Simulation summary

At the HSE level, Ti on Al's site next to interstitial H in wurtzite AlN in P63mc (in its lowest form at each charge) (remark: not checked against measurements) shows a minimum principal component of the elastic dipole tensor for q = 0 (positive = expansive) of 6.3 eV, a second-largest principal component of the elastic dipole tensor for charge state 0 (positive if the defect expands the lattice) of 7.4 eV and a largest eigenvalue of the defect force-dipole tensor at charge 0 (positive when the defect expands the lattice) of 7.9 eV.